DFT results

Formula, Space group, Method, Mean distance d_avg of the 2 nearest atoms from the Bi site [angstrom]
Ba4Zn2Bi3P, Cm, HSE06, 2.879